At the hybrid DFT (HSE06) level, Li7Ni2 [P-31m] (with the lattice vectors of Li7Au2) shows a computed band-gap energy of 0.00 eV.

According to hybrid DFT (HSE06), CeNiAlSn3 [Cmcm] has a computed band-gap energy of 0.00 eV.